Calculated properties

| Formula | Case | Theory | Remark | Result |
|---|---|---|---|---|
| Si substituting for Mo at the coincidence interface of tetragonal MoSi2(110) with N-terminated wurtzite AlN(000-1) | one antisite atom per 0.71 nm², matched at 4:9 surface cells, rotated by 0.1°, AlN strained by -2.8% and -3.1% | r²SCAN | this method missed its lab check; an idealized interface, with no sites tried inside the AlN; the conductor would break within itself first; the fracture surfaces are metastable; includes a transfer of charge that parted faces wouldn't have | Rice-Wang change in the work of separation per antisite atom (negative if embrittling) (antisite atom on the AlN fracture surface) -5.17 eV; change in the work of separation per area (antisite atom on the AlN fracture surface) -1.17 J/m² |
| scandium substituted for aluminum at the coincidence-site-lattice (CSL) interface of Al₃Sc(111) and Ru(0001) | one antisite atom per 0.87 nm², matched at 3:13 surface cells, rotated by 16.1°, Ru strained by 2.7% and 2.7% | RPBE | the same calculation in r2SCAN missed its lab check; an idealized interface, with no sites tried inside the Ru; the conductor would break within itself first | Rice-Wang change in the work of separation per antisite atom (negative if embrittling) (antisite atom on the Al3Sc fracture surface) 0.03 eV |
| Ti substituting for Si at the coincidence interface of C54 TiSi2(001) with Ru(0001) | one antisite atom per 0.79 nm², matched at 1:3 surface cells, rotated by 29.9°, Ru strained by 2% and 1.4%, with a the shortest axis and c the longest | PBEsol | the same calculation in r2SCAN missed its lab check; an idealized interface, with no sites tried inside the Ru; the conductor would break within itself first | Rice-Wang change in the work of separation per antisite atom (negative if embrittling) (antisite atom on the TiSi2 fracture surface) -0.71 eV |
| Si substitution for Ni at the (011) TB in MnP-type NiSi | one antisite atom per 0.66 nm² | PBEsol | not checked against measurements | Rice-Wang change in the work of separation per antisite atom (negative if embrittling) (antisite atom at its most stable site on either fracture surface) -1.35 eV |
| Al on a Ni site at the Σ9 (221)[1-10] symmetric tilt grain boundary of CsCl-structured NiAl | one antisite atom per 0.74 nm² | r²SCAN | not checked against measurements; the cut leaves faces that lie above the crystal's plain ones | Rice-Wang change in the work of separation per antisite atom (negative if embrittling) (antisite atom at its most stable site on either fracture surface) -0.96 eV; change in the work of separation per area (antisite atom at its most stable site on either fracture surface) -0.21 J/m²; free-surface segregation energy from a substitutional site in bulk NiAl (negative if bound) (antisite atom at its most stable site on either fracture surface) -2.18 eV |
| Ni substituting for Si at the metastable form of the coincidence interface of Si-terminated NiSi2(111) with O-terminated α-quartz SiO2(0001) | one antisite atom per 0.88 nm², matched at 7:4 surface cells, rotated by 19.1°, SiO2 strained by 2.4% and 2.4% | RPBE | the same calculation in r2SCAN missed its lab check; an idealized interface, with no sites tried inside the SiO2; the partner has distorted; the clean interface may be only metastable; the fracture surfaces are metastable; the conductor would break within itself first; the bare oxygen-rich face may have a lower form | Rice-Wang change in the work of separation per antisite atom (negative if embrittling) (antisite atom on the NiSi2 fracture surface) -1.15 eV |
| Al substituting for Sc at the Σ5 (210)[001] symmetric tilt grain boundary in L12 Al3Sc | one antisite atom per 1.12 nm² | RPBE | not checked against measurements | Rice-Wang change in the work of separation per antisite atom (negative if embrittling) (antisite atom left where the cleavage finds it) -0.11 eV |
| Si on the Ni site at the Σ11 (113)[1-10] symmetric tilt grain boundary in fluorite NiSi₂ | one antisite atom per 0.72 nm² | PBEsol | not checked against measurements | Rice-Wang change in the work of separation per antisite atom (negative if embrittling) (antisite atom at its most stable site on either fracture surface) -1.11 eV |
| Co substituting for Si at the coincidence interface of Si-terminated CoSi2(111) with Ru(0001) | one antisite atom per 0.86 nm², matched at 7:13 surface cells, rotated by 5.2°, Ru strained by 2% and 2% | RPBE | the same calculation in r2SCAN missed its lab check; an idealized interface, with no sites tried inside the Ru; the conductor would break within itself first | Rice-Wang change in the work of separation per antisite atom (negative if embrittling) (antisite atom on the CoSi2 fracture surface) -0.65 eV |
| Ti substituting for Si at the (131) twin boundary in C54 TiSi2 | one antisite atom per 0.73 nm², with a the shortest axis and c the longest | r²SCAN | not checked against measurements | Rice-Wang change in the work of separation per antisite atom (negative if embrittling) (antisite atom left where the cleavage finds it) -0.01 eV; change in the work of separation per area (antisite atom left where the cleavage finds it) 0.00 J/m²; free-surface segregation energy from a substitutional site in bulk TiSi2 (negative if bound) (antisite atom left where the cleavage finds it) -1.00 eV |
| Mo substituting for Si at the coincidence interface of tetragonal MoSi2(110) with Si-terminated 3C-SiC(111) | one antisite atom per 0.71 nm², matched at 4:9 surface cells, rotated by 0.1°, SiC strained by -2% and -2.3% | PBEsol | the same calculation in r2SCAN missed its lab check; an idealized interface, with no sites tried inside the SiC | Rice-Wang change in the work of separation per antisite atom (negative if embrittling) (antisite atom on the MoSi2 fracture surface) 0.55 eV |
| Si substituting for Ti at the coincidence interface of C54 TiSi2(001) with Si-terminated 3C-SiC(111) | one antisite atom per 0.59 nm², matched at 3:7 surface cells, rotated by 10.7°, SiC strained by 1.6% and 1%, with a the shortest axis and c the longest | PBEsol | the same calculation in r2SCAN missed its lab check; an idealized interface, with no sites tried inside the SiC | Rice-Wang change in the work of separation per antisite atom (negative if embrittling) (antisite atom on the TiSi2 fracture surface) -0.59 eV |